First-principles data

formula  space group  system  method  remark  result
pristine C54 TiSi2(001)  -  surface Si atom (bonded to 2 Si and 4 Ti, and to C of the adsorbate; 0.1 Å below the adsorbate-free surface's top heavy atom) beside intact adsorbed CH2, adsorbed at an areal density of 0.64/nm²  r²SCAN+rVV10  the thin slab distorts; the surface is metastable, as it has a lower form  shortest bond length Si-Si 2.43 Å; longest bond length Si-Si 2.44 Å; shortest bond length Si-Ti 2.57 Å; longest bond length Si-Ti 2.99 Å; bond length Si-C (to the adsorbate) 1.94 Å
hexagonal TiB2  P6/mmm, #191  structure type AlB2, tensile axis ∥ [2-1-10], other σij = 0  r2SCAN  past the first instability in r2SCAN  shortest B-B distance (among the unstrained crystal's neighbours, at the highest stress) 1.72 Å; longest B-B distance (among the unstrained crystal's neighbours, at the highest stress) 2.08 Å; shortest Ti-B distance (among the unstrained crystal's neighbours, at the highest stress) 2.33 Å; longest Ti-B distance (among the unstrained crystal's neighbours, at the highest stress) 2.60 Å
isolated slab with 6 metal-atom layers built from bulk antipolar Pbca Hf0.5Zr0.5O2 in the (100) orientation  -  indexed using lattice parameters 10.0, 5.2 and 5.1 Å, alternating planes of hafnium and zirconium, uptake of 1 HCl per 27 Å² cell on each face  HSE06 on r²SCAN+rVV10 geometries  this method missed its lab check; sensitive to the arrangement of H; the k-mesh can miss a band edge  ionisation energy (from the bulk band edge, mean of both faces) 9.14 eV
rutile GeO2  P42/mnm  Ni on Ge's site, charge -1, spin 1/2, about D2h symmetry, nucleus: O with 3 Ge at 1.86 to 1.89 Å, 4.38 Å from the atom with the most spin, mean of 2 alike  r²SCAN on HSE06 geometries  in a test radical the isotropic part was over 25% off the all-electron value  isotropic ¹⁷O hyperfine coupling a -12.6 MHz; axial ¹⁷O hyperfine coupling b (A∥ = a + 2b) -1.34 MHz
single H atom inserted into amorphous Ti47N33O20  -  averaged over the simulated samples, no tunneling contribution  PBEsol + harmonic transition-state theory on rescaled r²SCAN geometries and vibrations  not checked against measurements; for H in metallic glasses such barriers are mostly above the measured ones; a learned potential made the glass; may be off by several orders of magnitude  log10 of the diffusivity in m²/s (25 °C) -33.2; log10 of the diffusivity in m²/s (100 °C) -27.8; log10 of the diffusivity in m²/s (400 °C) -18.1
In-Zn-O in the amorphous phase (In:Zn at. ratio 1:2)  -  O atom (of a hydroxyl; neighbours Zn at 2.01 Å (which has 3 O), In at 2.12 Å (5 O), In at 2.62 Å (7 O); H at 0.993 Å; 0.99 Å from the defect) at an O vacancy holding two H (charge +2; as one H on metal and a hydroxyl; the missing O was bonded to 1 In and 3 Zn; nearest metals Zn at 1.9 Å, Zn at 2.0 Å, In at 2.2 Å, Zn at 2.2 Å and Zn at 2.8 Å)  r2SCAN  such values missed their lab check; a learned potential made the glass; the sign means little, as η is near 1  quadrupole coupling C_Q of ¹⁷O 4.69 MHz; field-gradient asymmetry η 0.92
amorphous In-Ga-Zn oxide (In:Ga:Zn = 10:1:1)  -  O atom (bonded to 2 In and 1 Ga; 3.47 Å from the defect) at an O vacancy holding one H (charge -1; as H on metal; the missing O was bonded to 3 In and 1 Ga; nearest metals In at 1.8 Å, Ga at 1.9 Å, In at 2.4 Å, In at 2.8 Å and In at 3.4 Å)  LAK on r²SCAN geometries  such values missed their lab check; a learned potential made the glass; it may ionize in a larger cell; metals trap two of the electrons, and in HSE06 such forms are almost never as stable as charge +1  quadrupole coupling C_Q of ¹⁷O 3.47 MHz
WF6 on the α-Al2O3(0001) facet, hydroxylated with 5.1 terminal and 5.1 bridging OH per nm²  -  adsorbed as the whole molecule, 0.73 per square nanometre  r²SCAN+rVV10  at best metastable, as a reacted form is lower in r2SCAN+rVV10  deformation energy of the surface 1.42 eV; deformation energy of the adsorbate 2.18 eV; interaction energy of the deformed adsorbate and surface -4.73 eV; nonlocal dispersion term of the adsorption energy -0.36 eV
Sb_2/1T-SnS2 (monolayer)  -  non-reacted adsorption configuration  PBEsol  the same calculation in r2SCAN+rVV10 missed its lab check  energy of the heaped or upright form less the flat-lying form 0.43 eV
isolated slab with 6 metal-atom layers built from bulk antipolar Pbca HfO2 in the (001) orientation  -  hkl for a 10.0 × 5.2 × 5.0 Å cell, adsorbate-free, 2 Hf → Y substitution + 1 O vacancy per 52 Å² cell, Y in cation layer 1 from the surface  r²SCAN+rVV10  not checked against measurements  mean change on doping in the bond vectors of cation layer 1 (counted from the face near the dopants) 0.40 Å; mean change on doping in the bond vectors of cation layer 2 (counted from the face near the dopants) 0.10 Å; mean change on doping in the bond vectors of cation layer 3 (counted from the face near the dopants) 0.03 Å; mean change on doping in the bond vectors of cation layer 4 (counted from the face near the dopants) 0.01 Å; mean change on doping in the bond vectors of cation layer 5 (counted from the face near the dopants) 0.00 Å; mean change on doping in the bond vectors of cation layer 6 (counted from the face near the dopants) 0.00 Å
In-Zn-O in the amorphous phase (In:Zn at. ratio 1:3)  -  Zn atom (bonded to 4 O; 3.82 Å from the defect) at an O vacancy (charge 0; the missing O was bonded to 1 In and 3 Zn; nearest metals Zn at 1.8 Å, Zn at 1.9 Å, In at 2.2 Å, Zn at 2.8 Å and Zn at 3.4 Å)  r2SCAN  such values missed their lab check; a learned potential made the glass  quadrupole coupling C_Q of ⁶⁷Zn 21.8 MHz; field-gradient asymmetry η 0.25
hydroxylated α-cristobalite SiO2(101) (single silanols, 4.9 OH/nm²)  -  band of the O-H stretch of hydrogen-bonded OH bonded to Si (one mode per cell) at the reacting site after the step O-Ru(C5H5)* + H2O → O-Ru(OH)* + CpH (earlier: RuCp2 binds at O-H and loses Cp as CpH), 1.6 nm² surface cell  rev-vdW-DF2  such values missed their lab check in r2SCAN+rVV10; the product may have lower forms  harmonic wavenumber 3225 cm-1
reaction [Ru(C2H3O2)(H2O)5]⁺ + C2H3O2⁻ ⇌ [Ru(C2H3O2)2(H2O)4] + H2O in water  -  ligand, in any protonation state: acetate  LC-ωPBE-D3(BJ)/SMD//B3LYP-D4 with no outer waters  the same calculation in ωB97M-V/SMD missed its lab check; the method's mean absolute error on like measurements is 10.4 log units  log10 of the binding constant at 25 °C 8.0
a-In-Ga-Zn-O (In:Ga:Zn = 1:3:2) containing an H_i defect  -  -  HSE06 (relaxed in HSE06)  a learned potential made the glass; the activation energy is too high, to judge by measurements  standard deviation over samples of the long-range migration barrier from the deepest site (charge +1) 0.15 eV
cubic Cu  Fm-3m, #225  interstitial O paired with Mn substituting for Cu, 108-site supercell, pair separation 1.85 Å, 3 common host neighbors, O coordinated by 3 Cu  r2SCAN  not checked against measurements  binding energy (positive if they attract) 0.100 eV
antipolar orthorhombic (Pbca) ZrO2 with Eu on 6.25% of the cation sites and compensating vacancies on 1.56% of the O sites  -  stress-free, one quasi-random Zr30Eu2O63 cell  LDA  not checked against measurements  shortest edge of the pseudocubic cell 5.008 Å; middle edge of the pseudocubic cell 5.064 Å; longest edge of the pseudocubic cell 5.226 Å